Calculated properties

HfZrS4 (space group P-3m1) by LDA => average volume per atom 20.8 A^3/atom
trigonal CaZn2As2 (space group P-3m1), -3% biaxial strain parallel to (0001) by PET-OMAD-S (machine-learned potential) => lattice thermal conductivity (κ_xx + κ_yy + κ_zz)/3 at 300 K 4.638 W m⁻¹ K⁻¹, κ_L (⊥ c, 300 K) 5.101 W m⁻¹ K⁻¹, c-axis phonon thermal conductivity κ_ph at T = 300 K 3.711 W m⁻¹ K⁻¹, isotropic average of the lattice thermal conductivity tensor at 300 K in the absence of isotopic disorder 4.685 W m⁻¹ K⁻¹
monoclinic YAgSn2S4 (space group P2/m), uniaxial strain ∥ [001]: +2%, transverse dimensions constant by DD-r²SCANH => computed energy band gap 1.32 eV
tetragonal AgAl4Si (space group I41/amd) by BLYP => N(E) within ~0.4 eV of E_F 0.302 states/eV per atom
monoclinic As4Se3Te3 (space group Cm), -1% biaxial strain parallel to (100) by GW (G0W0 from r²SCAN) => computed energy band gap 0.76 eV [observed: unstrained As2Se1.5Te1.5 (alloy, amorphous): optical gap 0.94 eV (optical absorption edge)]
monoclinic Nb4AsP3 (space group C2) by HSE06 => frequency of the lowest Γ-point optical mode (negative values denote imaginary frequencies) 153.2 cm⁻¹
rhombohedral InGa2BP4 (space group R3m), +1% biaxial strain parallel to (0001) by HISS => computed minimum vertical band gap 1.220 eV, strain energy per atom 2.418 meV per atom, half-trace of the in-plane stress tensor (compression negative) 2.000 GPa
monoclinic Rb2TeSOF4 (space group Cm) by PBEsol => frequency of the lowest Γ-point optical mode (negative values denote imaginary frequencies) 43.14 cm⁻¹, average ε_∞ 2.670, long-wavelength index of refraction (isotropic average) 1.634
orthorhombic MgHg2S3 (space group Immm) by LDA => average volume per atom 19.3 A^3/atom
cubic CsInH4 (space group F-43m) by LDA (remark: without LO-TO splitting) => top zone-centre optical mode 1633 cm⁻¹
tetragonal Cu2ZnHfS4 (space group I-42m), +1.6% biaxial strain parallel to (001) by PET-MAD-S 1.6+D3(BJ) (machine-learned potential) => strain energy per atom 2.135 meV per atom, half-trace of the in-plane stress tensor (compression negative) 1.099 GPa
Hf2RuRh (space group Fm-3m) by PET-OMAD-S (machine-learned potential) => enthalpy of formation -0.79 eV/atom
tetragonal Y2LuAlO (space group P4/mmm), under an applied pressure of 15 GPa by MACE-MPA-0 (machine-learned potential) => frequency of the lowest Γ-point optical mode (negative values denote imaginary frequencies) 101.4 cm⁻¹
cubic Cs2AgGaCl6 (space group Fm-3m) by evGW0@r²SCAN => computed energy band gap 3.25 eV
monoclinic Rb2AgInBr4 (space group P2/m) by r²SCAN (remark: without LO-TO splitting) => top zone-centre optical mode 113 cm⁻¹
MoNiAl2 (space group Fm-3m) by AM05 => N(E) within ~0.2 eV of E_F 0.861 states/eV per atom, avg. Fermi velocity v_F 3.984 10⁵ m/s